According to harmonic transition-state theory on rev-vdW-DF2, the reaction CHNH* → HCN* + H* on Mo/Si-terminated tetragonal MoSi2(110) (remark: this method missed its lab check on barriers) has a log10 of the forward rate constant in s⁻¹ (200 °C) of 0.8, a log10 of the forward rate constant in s⁻¹ (300 °C) of 3.0, a log10 of the forward rate constant in s⁻¹ (400 °C) of 4.6 and a log10 of the backward rate constant in s⁻¹ (300 °C, per site at unit coverages) of 4.0. According to harmonic transition-state theory on optB88-vdW//rev-vdW-DF2, the decomposition of chemisorbed or physisorbed CH₃CH₂CH₂ to surface-bound CH₃CH₂CH and H on Co/Si-terminated CoSi(100) (remark: the same calculation in rev-vdW-DF2 missed its lab check on barriers) has a log10 of the forward rate constant in s⁻¹ (200 °C) of 7.8, a log10 of the forward rate constant in s⁻¹ (300 °C) of 8.8, a log10 of the forward rate constant in s⁻¹ (400 °C) of 9.5 and a log10 of the backward rate constant in s⁻¹ (300 °C, per site at unit coverages) of 12.1. At the harmonic transition-state theory on r²SCAN+rVV10//rev-vdW-DF2 level, the reaction of adsorbed Ti(C₂H₅)Cl₃ with adsorbed H to form adsorbed TiCl₃ and adsorbed C₂H₆ on the Al-terminated (110) facet of Al₃Ti (remark: the same calculation in rev-vdW-DF2 missed its lab check on barriers) shows a log10 of the forward rate constant in s⁻¹ (200 °C, per site at unit coverages) of 4.5, a log10 of the forward rate constant in s⁻¹ (300 °C, per site at unit coverages) of 6.1 and a log10 of the forward rate constant in s⁻¹ (400 °C, per site at unit coverages) of 7.3. At the harmonic transition-state theory on optB88-vdW//rev-vdW-DF2 level, the elementary step CHC(CF₃)O* + O* → CC(CF₃)O* + OH* on Ru(0001) (remark: the same calculation in rev-vdW-DF2 missed its lab check on barriers) shows a log10 of the forward rate constant in s⁻¹ (200 °C, per site at unit coverages) of -2.9, a log10 of the forward rate constant in s⁻¹ (300 °C, per site at unit coverages) of 0.0, a log10 of the forward rate constant in s⁻¹ (400 °C, per site at unit coverages) of 2.0 and a log10 of the backward rate constant in s⁻¹ (300 °C, per site at unit coverages) of 4.6. At the harmonic transition-state theory on r²SCAN+rVV10//rev-vdW-DF2 level, CCCC* dissociation into CCC* and C* on the Ni/Si-terminated NiSi(111) surface (remark: the same calculation in rev-vdW-DF2 missed its lab check on barriers; the saddle has no imaginary mode on a rigid slab; the surface itself rearranges; the barrier may be too low, as DFT didn't follow the whole path; the barrier may be far too high, as the path may not begin at the reactant's lowest pose) shows a log10 of the forward rate constant in s⁻¹ (200 °C) of -3.8, a log10 of the forward rate constant in s⁻¹ (300 °C) of -0.8 and a log10 of the forward rate constant in s⁻¹ (400 °C) of 1.2. At the harmonic transition-state theory on rev-vdW-DF2 level, Ru(C₂H₄)Cl(CO)₃* → RuCl(CO)₃* + C₂H₄* on Al-terminated RuAl(100) (remark: this method missed its lab check on barriers; further bonds break past the saddle) shows a log10 of the forward rate constant in s⁻¹ (200 °C) of 7.3, a log10 of the forward rate constant in s⁻¹ (300 °C) of 8.5, a log10 of the forward rate constant in s⁻¹ (400 °C) of 9.4 and a log10 of the backward rate constant in s⁻¹ (300 °C, per site at unit coverages) of 1.1. According to harmonic transition-state theory on RPBE//rev-vdW-DF2, the reaction SiHI* → SiI* + H* on Si-terminated IrSi(011) (axes b < a < c) (remark: the saddle has no imaginary mode on a rigid slab) has a log10 of the forward rate constant in s⁻¹ (200 °C) of 8.9, a log10 of the forward rate constant in s⁻¹ (300 °C) of 9.6 and a log10 of the forward rate constant in s⁻¹ (400 °C) of 10.1. According to harmonic transition-state theory on r²SCAN+rVV10//rev-vdW-DF2, the reaction TaF* → Ta* + F* on N-terminated ε-TaN(10-11) (remark: the same calculation in rev-vdW-DF2 missed its lab check on barriers) has a log10 of the forward rate constant in s⁻¹ (200 °C) of -2.5, a log10 of the forward rate constant in s⁻¹ (300 °C) of 0.0, a log10 of the forward rate constant in s⁻¹ (400 °C) of 1.9 and a log10 of the backward rate constant in s⁻¹ (300 °C, per site at unit coverages) of 6.5. According to harmonic transition-state theory on RPBE//rev-vdW-DF2, cyclo[CH₂CH₂CH₂CH₂CH₂CH₂]* → cyclo[CH₂CH₂CH₂CH₂CH₂CH]* + H* on Ir(211) (remark: the reactant is unbound in this method, so this means little) has a log10 of the forward rate constant in s⁻¹ (200 °C) of 8.4, a log10 of the forward rate constant in s⁻¹ (300 °C) of 9.1 and a log10 of the forward rate constant in s⁻¹ (400 °C) of 9.7. At the harmonic transition-state theory on rev-vdW-DF2 level, the decomposition of surface-bound CH₃C(O)NCH₂ to surface-bound CH₃C(O)NCH and hydrogen adatom on Ni(111) (remark: this method missed its lab check on barriers) shows a log10 of the forward rate constant in s⁻¹ (200 °C) of 7.3, a log10 of the forward rate constant in s⁻¹ (300 °C) of 8.4, a log10 of the forward rate constant in s⁻¹ (400 °C) of 9.1, a log10 of the backward rate constant in s⁻¹ (300 °C, per site at unit coverages) of 7.7 and a log10 of the reaction probability per collision from the gas (300 °C) of 0.0. According to harmonic transition-state theory on RPBE//rev-vdW-DF2, the reaction Mo(PhEt)2* + O* → Mo(PhEt)* + cyclo[C(CH2CH3)(O)CHCHCHCHCH]* on Mo(321) (PhEt: ethylbenzene) (remark: close to its periodic image, so may depend on the cell's size; the saddle is only one stage's, and another may be higher; DFT didn't follow the whole path) has a log10 of the forward rate constant in s⁻¹ (200 °C, per site at unit coverages) of -14.3, a log10 of the forward rate constant in s⁻¹ (300 °C, per site at unit coverages) of -9.7, a log10 of the forward rate constant in s⁻¹ (400 °C, per site at unit coverages) of -6.5 and a log10 of the backward rate constant in s⁻¹ (300 °C, per site at unit coverages) of 3.5. At the harmonic transition-state theory on RPBE//rev-vdW-DF2 level, the reaction SiCl₂CH₂CHCH₂(a) → SiClCH₂CHCH₂(a) + Cl(a) on RhSi(011) in the MnP structure with Si termination (axes b < a < c) (remark: no saddle, as the path falls straight to the products) shows a log10 of the forward rate constant in s⁻¹ (200 °C) of 12.4, a log10 of the forward rate constant in s⁻¹ (300 °C) of 12.5, a log10 of the forward rate constant in s⁻¹ (400 °C) of 12.6 and a log10 of the backward rate constant in s⁻¹ (300 °C, per site at unit coverages) of 7.8. At the harmonic transition-state theory on rev-vdW-DF2 level, SiH₂Cl* dissociation into SiH₂* and Cl* on the Si-terminated C49-TiSi₂(021) surface (a < c < b) (remark: this method missed its lab check on barriers) shows a log10 of the forward rate constant in s⁻¹ (200 °C) of 6.4, a log10 of the forward rate constant in s⁻¹ (300 °C) of 7.4, a log10 of the forward rate constant in s⁻¹ (400 °C) of 8.2 and a log10 of the backward rate constant in s⁻¹ (300 °C, per site at unit coverages) of 4.8. At the harmonic transition-state theory on optB88-vdW//rev-vdW-DF2 level, the reaction Me-amd* → CH3NC(CH3)NCH2* + H* on Rh(111) (Me-amd: N,N'-dimethylacetamidinate) (remark: the same calculation in rev-vdW-DF2 missed its lab check on barriers) shows a log10 of the forward rate constant in s⁻¹ (200 °C) of 8.2, a log10 of the forward rate constant in s⁻¹ (300 °C) of 9.0, a log10 of the forward rate constant in s⁻¹ (400 °C) of 9.6 and a log10 of the backward rate constant in s⁻¹ (300 °C, per site at unit coverages) of 5.8. According to harmonic transition-state theory on optB88-vdW//rev-vdW-DF2, the formation of Ta(CH₃C(CH₂)CH₃)F₄* and H* from Ta(CH₃CH(CH₂)CH₃)F₄* on the Al-terminated (110) facet of Al₃Ta (remark: the same calculation in rev-vdW-DF2 missed its lab check on barriers; the barrier may be too low, as DFT didn't follow the whole path) has a log10 of the forward rate constant in s⁻¹ (200 °C) of 8.3, a log10 of the forward rate constant in s⁻¹ (300 °C) of 9.1, a log10 of the forward rate constant in s⁻¹ (400 °C) of 9.7 and a log10 of the backward rate constant in s⁻¹ (300 °C, per site at unit coverages) of 12.2. According to harmonic transition-state theory on rev-vdW-DF2, the reaction SiCl2* → SiCl* + Cl* on Si-terminated NbSi2(10-12) (remark: this method missed its lab check on barriers) has a log10 of the forward rate constant in s⁻¹ (200 °C) of 10.2, a log10 of the forward rate constant in s⁻¹ (300 °C) of 10.6, a log10 of the forward rate constant in s⁻¹ (400 °C) of 10.9, a log10 of the backward rate constant in s⁻¹ (300 °C, per site at unit coverages) of 3.5 and a log10 of the reaction probability per collision from the gas (300 °C) of 0.0.